First-principles data

(111) face of bare copper, ordered monolayer of the thiol C12H26S (R-SH → RS* + ½ H2, R = dodecyl), 5.21 molecules/nm², 2 per cell by rev-vdW-DF2 (remark: not checked against measurements; without the metal adatoms that real thiolates bind) => reaction energy per molecule (from the uncoated surface and the gas, negative if favourable) -2.05 eV, reaction energy per area (from the uncoated surface and the gas, negative if favourable) -10.6 eV/nm²